Simulation summary

At the optB88-vdW level, trigonal Zr$_{2}$NbN$_{3}$ (P$\bar{3}$m1, trigonal) shows a density of states within about 0.2 eV of the Fermi energy of 0.356 states/eV per atom.